Calculated properties

According to r²SCAN+rVV10, Nb5S8 in C2/m has a Nb 4d electron count per atom (filled states) of 4.2, a barycentre of the filled part of the Nb 4d band referenced to the Fermi energy of -3.08 eV, a S 3p electron count per atom (filled states) of 4.4 and a barycentre of the filled part of the S 3p band referenced to the Fermi energy of -3.86 eV.
According to r²SCAN, Hf<sub>2</sub>ZrNiPd<sub>3</sub>As<sub>4</sub> in Pm has a Pd 4d electron count per atom (filled states) of 9.2, a barycentre of the filled part of the Pd 4d band referenced to the Fermi energy of -3.79 eV, an As 4s electron count per atom (filled states) of 1.5, a barycentre of the filled part of the As 4s band referenced to the Fermi energy of -12.17 eV, an As 4p electron count per atom (filled states) of 3.7 and a barycentre of the filled part of the As 4p band referenced to the Fermi energy of -4.26 eV.
At the r²SCAN+U level, ferric arsenate in P-1 shows an O 2p electron count per atom (filled states) of 5.0 and an occupied O 2p band center relative to the valence band maximum of -2.39 eV.
At the r²SCAN level, SrNiPt2Ga4 in R-3m shows a Ni 3d electron count per atom (filled states) of 8.9, a barycentre of the filled part of the Ni 3d band referenced to the Fermi energy of -1.95 eV, a Pt 5d electron count per atom (filled states) of 9.0, a barycentre of the filled part of the Pt 5d band referenced to the Fermi energy of -3.97 eV, a Ga 4s electron count per atom (filled states) of 1.2 and a barycentre of the filled part of the Ga 4s band referenced to the Fermi energy of -6.87 eV.
At the r²SCAN+rVV10 level, Y<sub>5</sub>Sb<sub>4</sub> in P6<sub>3</sub>/mcm shows an Y 4d electron count per atom (filled states) of 2.2, a barycentre of the filled part of the Y 4d band referenced to the Fermi energy of -2.31 eV, a Sb 5s electron count per atom (filled states) of 1.5, a barycentre of the filled part of the Sb 5s band referenced to the Fermi energy of -9.82 eV, a Sb 5p electron count per atom (filled states) of 3.7 and a barycentre of the filled part of the Sb 5p band referenced to the Fermi energy of -3.09 eV.
At the r²SCAN level, YBiO<sub>3</sub> in C2/m shows an O 2p electron count per atom (filled states) of 5.0 and an occupied O 2p band center relative to the valence band maximum of -2.32 eV.
At the r²SCAN level, La<sub>2</sub>MgO<sub>2</sub>Se<sub>2</sub> in P-4m2 shows a Se 4p electron count per atom (filled states) of 5.1 and an occupied Se 4p band center relative to the valence band maximum of -1.44 eV.
According to r²SCAN, Y<sub>5</sub>ZrN<sub>6</sub> in C2/m has an Y 4d electron count per atom (filled states) of 1.5, a barycentre of the filled part of the Y 4d band referenced to the Fermi energy of -3.60 eV, a Zr 4d electron count per atom (filled states) of 2.1, a barycentre of the filled part of the Zr 4d band referenced to the Fermi energy of -3.93 eV, a N 2p electron count per atom (filled states) of 4.2 and a barycentre of the filled part of the N 2p band referenced to the Fermi energy of -3.58 eV.
At the r²SCAN+rVV10 level, Cs2CoMnS4 in Fddd shows a S 3p electron count per atom (filled states) of 4.9 and an occupied S 3p band center relative to the valence band maximum of -3.05 eV.
According to r²SCAN, Sc<sub>6</sub>CrTe<sub>2</sub> in P-62m has a Te 5p electron count per atom (filled states) of 4.6 and a barycentre of the filled part of the Te 5p band referenced to the Fermi energy of -4.70 eV.
At the r²SCAN level, Cu<sub>3</sub>CoS<sub>4</sub> in I-42m shows a Cu 3d electron count per atom (filled states) of 9.5, a barycentre of the filled part of the Cu 3d band referenced to the Fermi energy of -2.62 eV, a Co 3d electron count per atom (filled states) of 7.5, a barycentre of the filled part of the Co 3d band referenced to the Fermi energy of -2.60 eV, a S 3p electron count per atom (filled states) of 4.8 and a barycentre of the filled part of the S 3p band referenced to the Fermi energy of -3.75 eV.
According to r²SCAN+U, CuCo<sub>2</sub>F<sub>6</sub> in P4<sub>2</sub>/mnm has a Cu 3d electron count per atom (filled states) of 9.1, an occupied Cu 3d band center relative to the valence band maximum of -2.15 eV, a Co 3d electron count per atom (filled states) of 7.1, an occupied Co 3d band center relative to the valence band maximum of -2.59 eV, a F 2p electron count per atom (filled states) of 5.7 and an occupied F 2p band center relative to the valence band maximum of -4.63 eV.
According to r²SCAN, Sr<sub>2</sub>Cu<sub>4</sub>AuSb<sub>3</sub> in P-4m2 has a Cu 3d electron count per atom (filled states) of 9.8, a barycentre of the filled part of the Cu 3d band referenced to the Fermi energy of -3.13 eV, an Au 5d electron count per atom (filled states) of 9.8, a barycentre of the filled part of the Au 5d band referenced to the Fermi energy of -4.79 eV, a Sb 5s electron count per atom (filled states) of 1.7 and a barycentre of the filled part of the Sb 5s band referenced to the Fermi energy of -9.86 eV.
According to r²SCAN, La2Pd4CuSn3 in P-4m2 has a Cu 3d electron count per atom (filled states) of 9.8, a barycentre of the filled part of the Cu 3d band referenced to the Fermi energy of -2.36 eV, a Sn 5s electron count per atom (filled states) of 1.4, a barycentre of the filled part of the Sn 5s band referenced to the Fermi energy of -7.71 eV, a Sn 5p electron count per atom (filled states) of 2.8 and a barycentre of the filled part of the Sn 5p band referenced to the Fermi energy of -2.71 eV.
At the r²SCAN level, La4SiO2 in Cmcm shows an O 2p electron count per atom (filled states) of 4.8 and a barycentre of the filled part of the O 2p band referenced to the Fermi energy of -4.82 eV.
According to r²SCAN, Zr<sub>5</sub>Mn<sub>4</sub>Rh in P4/mmm has a Zr 4d electron count per atom (filled states) of 3.2, a barycentre of the filled part of the Zr 4d band referenced to the Fermi energy of -2.04 eV, a Mn 3d electron count per atom (filled states) of 5.6, a barycentre of the filled part of the Mn 3d band referenced to the Fermi energy of -2.78 eV, a Rh 4d electron count per atom (filled states) of 8.3 and a barycentre of the filled part of the Rh 4d band referenced to the Fermi energy of -3.17 eV.